Simulation summary

| compound | symmetry | case | method | result |
|---|---|---|---|---|
| C5H8Cl8Nb2O5 | P21/c | - | rVV10 | shear modulus (Hill average) 5.21 GPa; Young's modulus (Hill average) 13.72 GPa; Poisson's ratio (Hill average) 0.316 |
| Ga4Al2N5As | Cm | - | PET-OMAD-S (machine-learned potential) | shear modulus (Hill average) 79.64 GPa; Young's modulus (Hill average) 202.9 GPa; Poisson's ratio (Hill average) 0.274; Vickers hardness (empirical estimate) 12.03 GPa; longitudinal speed of sound in a polycrystal 6.992 km/s; transverse speed of sound in a polycrystal 3.902 km/s |
| FrAuCu2S2 | C2/m | - | r2SCAN | shear modulus (Hill average) 7.48 GPa; Young's modulus (Hill average) 19.46 GPa; Poisson's ratio (Hill average) 0.301; longitudinal speed of sound in a polycrystal 2.128 km/s; transverse speed of sound in a polycrystal 1.135 km/s |
| Sc3S2 | R-3m | - | PET-OMAD-S (machine-learned potential) | shear modulus (Hill average) 43.79 GPa; Young's modulus (Hill average) 111.8 GPa; elastic constant C11 149.8 GPa; elastic constant C12 37.53 GPa; elastic constant C13 60.34 GPa; elastic constant C33 134.6 GPa |
| LaY2Co4In2 | C2/m | - | SevenNet-l3i5 (machine-learned potential) | shear modulus (Hill average) 23.61 GPa; Young's modulus (Hill average) 64.43 GPa; Poisson's ratio (Hill average) 0.364; longitudinal speed of sound in a polycrystal 3.950 km/s; transverse speed of sound in a polycrystal 1.824 km/s; elastic Debye temperature 224.1 K |
| Cu2CdGeS2Te2 | Fmm2 | - | PET-MAD-S 1.6+D3(BJ) (machine-learned potential) | shear modulus (Hill average) 21.68 GPa; Young's modulus (Hill average) 58.25 GPa; Poisson's ratio (Hill average) 0.343; longitudinal speed of sound in a polycrystal 4.035 km/s; transverse speed of sound in a polycrystal 1.971 km/s; elastic Debye temperature 230.2 K |
| HfPdMnGa | F-43m | - | MACE-MPA-0 (machine-learned potential) | shear modulus (Hill average) 23.17 GPa; Young's modulus (Hill average) 65.04 GPa; elastic constant C11 116.3 GPa; elastic constant C12 110.8 GPa; elastic constant C44 64.60 GPa; Poisson's ratio (Hill average) 0.404 |
| Sc3Ag2In | P4/mmm | - | PET-OMat-S (machine-learned potential) | shear modulus (Hill average) 30.11 GPa; Young's modulus (Hill average) 79.49 GPa; elastic constant C11 94.22 GPa; elastic constant C12 61.14 GPa; elastic constant C13 64.70 GPa; elastic constant C33 92.01 GPa |
| VCu3 | Pmmn | - | MACE-MPA-0 (machine-learned potential) | shear modulus (Hill average) 51.59 GPa; Young's modulus (Hill average) 136.6 GPa; energy relative to the P4/mmm structure 89.39 meV/atom; Poisson's ratio (Hill average) 0.324; longitudinal speed of sound in a polycrystal 4.986 km/s; transverse speed of sound in a polycrystal 2.546 km/s |
| NaScRuH6 | F-43m | - | SevenNet-0 (machine-learned potential) | shear modulus (Hill average) 28.89 GPa; Young's modulus (Hill average) 76.27 GPa; elastic constant C11 102.5 GPa; elastic constant C12 54.52 GPa; elastic constant C44 32.71 GPa; Poisson's ratio (Hill average) 0.320 |
| Ti3TaC2N2 | R-3m | - | PET-OMAD-S (machine-learned potential) | shear modulus (Hill average) 168.0 GPa; Young's modulus (Hill average) 415.1 GPa; elastic constant C11 472.2 GPa; elastic constant C12 140.2 GPa; elastic constant C13 170.2 GPa; elastic constant C33 448.1 GPa |
| BePbPSb | Cc | keeping the BeSnPSb lattice | PET-MAD-S 1.6 (machine-learned potential) | shear modulus (Hill average) 32.08 GPa; Young's modulus (Hill average) 83.21 GPa; Poisson's ratio (Hill average) 0.297; longitudinal speed of sound in a polycrystal 4.134 km/s; transverse speed of sound in a polycrystal 2.221 km/s; elastic Debye temperature 257.6 K |
| Cu2CdIn2Se5 | Cm | - | PBEsol | shear modulus (Hill average) 20.66 GPa; Young's modulus (Hill average) 55.63 GPa; Poisson's ratio (Hill average) 0.346; longitudinal speed of sound in a polycrystal 3.901 km/s; transverse speed of sound in a polycrystal 1.892 km/s; elastic Debye temperature 216.9 K |
| ZrCu4Mg | F-43m | - | PET-OMat-S (machine-learned potential) | shear modulus (Hill average) 48.75 GPa; Young's modulus (Hill average) 127.0 GPa; elastic constant C11 154.9 GPa; elastic constant C12 83.34 GPa; elastic constant C44 59.98 GPa; Poisson's ratio (Hill average) 0.302 |
| Ta7Rh6 | R-3m | - | MACE-MPA-0 (machine-learned potential) | shear modulus (Hill average) 70.97 GPa; Young's modulus (Hill average) 191.6 GPa; elastic constant C11 328.7 GPa; elastic constant C12 147.0 GPa; elastic constant C13 152.2 GPa; elastic constant C33 361.0 GPa |
| MgCdB4 | Fmmm | - | PET-MAD-S 1.6 (machine-learned potential) | shear modulus (Hill average) 84.70 GPa; Young's modulus (Hill average) 213.5 GPa; highest zone-centre vibration of the computed cell 826.3 cm⁻¹; energy relative to the Pmmm order -7.940 meV/atom; Poisson's ratio (Hill average) 0.261; longitudinal speed of sound in a polycrystal 7.329 km/s |
| In2Al3P5 | R3m | - | GFN1-xTB (tight binding) | shear modulus (Hill average) 30.37 GPa; Young's modulus (Hill average) 79.38 GPa; elastic constant C11 113.3 GPa; elastic constant C12 48.43 GPa; elastic constant C13 41.98 GPa; elastic constant C33 126.1 GPa |
| Zn3AsCl2Br | Pm | - | MACE-MPA-0 (machine-learned potential) | shear modulus (Hill average) 12.38 GPa; Young's modulus (Hill average) 31.47 GPa; Poisson's ratio (Hill average) 0.271; longitudinal speed of sound in a polycrystal 3.331 km/s; transverse speed of sound in a polycrystal 1.867 km/s; elastic Debye temperature 203.3 K |
| SrGaBO4 | Pnma | - | MACE-MPA-0 (machine-learned potential) | shear modulus (Hill average) 51.63 GPa; Young's modulus (Hill average) 134.1 GPa; Poisson's ratio (Hill average) 0.299; longitudinal speed of sound in a polycrystal 6.277 km/s; transverse speed of sound in a polycrystal 3.362 km/s; elastic Debye temperature 487.5 K |
| Fe3Ir | P4/mmm | - | PET-OMat-S (machine-learned potential) | shear modulus (Hill average) 85.91 GPa; Young's modulus (Hill average) 222.5 GPa; elastic constant C11 316.6 GPa; elastic constant C12 76.61 GPa; elastic constant C13 144.7 GPa; elastic constant C33 261.1 GPa |
| MnFe8Co3Pd4 | P4mm | - | PET-OMat-S (machine-learned potential) | shear modulus (Hill average) 53.27 GPa; Young's modulus (Hill average) 144.7 GPa; elastic constant C11 233.0 GPa; elastic constant C12 107.6 GPa; elastic constant C13 162.0 GPa; elastic constant C33 201.6 GPa |
| Ba3CaS4 | P4/mmm | keeping the Ba3CaSe4 lattice | PET-OMat-S (machine-learned potential) | shear modulus (Hill average) 19.71 GPa; Young's modulus (Hill average) 46.92 GPa; elastic constant C11 52.65 GPa; elastic constant C12 12.10 GPa; elastic constant C13 12.55 GPa; elastic constant C33 47.44 GPa |
| MgAl2Te4 | Ama2 | - | PBEsol | shear modulus (Hill average) 14.42 GPa; Young's modulus (Hill average) 37.01 GPa; Poisson's ratio (Hill average) 0.283; longitudinal speed of sound in a polycrystal 3.300 km/s; transverse speed of sound in a polycrystal 1.814 km/s |
| NbV4Pd5 | P4/mmm | - | PET-OMat-S (machine-learned potential) | shear modulus (Hill average) 89.43 GPa; Young's modulus (Hill average) 231.1 GPa; elastic constant C11 375.7 GPa; elastic constant C12 74.93 GPa; elastic constant C13 110.7 GPa; elastic constant C33 324.1 GPa |
| Al6BAs7 | R3m | - | PET-OMat-S (machine-learned potential) | shear modulus (Hill average) 41.03 GPa; Young's modulus (Hill average) 103.3 GPa; elastic constant C11 127.6 GPa; elastic constant C12 44.68 GPa; elastic constant C13 35.99 GPa; elastic constant C33 153.8 GPa |
| CuVAl | I4mm | - | MACE-MPA-0 (machine-learned potential) | shear modulus (Hill average) 54.91 GPa; Young's modulus (Hill average) 146.7 GPa; elastic constant C11 223.8 GPa; elastic constant C12 88.07 GPa; elastic constant C13 139.3 GPa; elastic constant C33 161.9 GPa |
| Na2AlBO4 | I-4 | - | SevenNet-l3i5 (machine-learned potential) | shear modulus (Hill average) 55.65 GPa; Young's modulus (Hill average) 140.9 GPa; elastic constant C11 210.8 GPa; elastic constant C12 40.27 GPa; elastic constant C13 79.18 GPa; elastic constant C33 110.1 GPa |
| CdHg4Se2Te3 | I-4m2 | - | SG4 | shear modulus (Hill average) 13.30 GPa; Young's modulus (Hill average) 36.29 GPa; elastic constant C11 68.32 GPa; elastic constant C12 26.84 GPa; elastic constant C13 39.19 GPa; elastic constant C33 53.37 GPa |
| MnFe6Co | Pmm2 | - | MEAM (force field) | shear modulus (Hill average) 79.16 GPa; Young's modulus (Hill average) 206.9 GPa; Poisson's ratio (Hill average) 0.307; longitudinal speed of sound in a polycrystal 5.975 km/s; transverse speed of sound in a polycrystal 3.154 km/s; elastic Debye temperature 462.3 K |
| Tl2MnSiTe4 | I-42m | - | HSE06 | shear modulus (Hill average) 10.61 GPa; Young's modulus (Hill average) 27.36 GPa; largest spin moment on one atom 4.628 μB; Poisson's ratio (Hill average) 0.289; longitudinal speed of sound in a polycrystal 2.349 km/s; transverse speed of sound in a polycrystal 1.280 km/s |
| Y2Zr6SO | Fm-3m | - | SevenNet-0 (machine-learned potential) | shear modulus (Hill average) 19.71 GPa; Young's modulus (Hill average) 55.60 GPa; elastic constant C11 220.3 GPa; elastic constant C12 45.36 GPa; elastic constant C44 1.97 GPa; Poisson's ratio (Hill average) 0.411 |
| AcLaTl2Te3Se | Cm | ordered, space group Cm, 50% unlike pairs | PET-OMat-S (machine-learned potential) | shear modulus (Hill average) 14.26 GPa; Young's modulus (Hill average) 36.05 GPa; highest zone-centre vibration of the computed cell 126.7 cm⁻¹; energy relative to the Pm order 2.906 meV/atom; Poisson's ratio (Hill average) 0.264; longitudinal speed of sound in a polycrystal 2.589 km/s |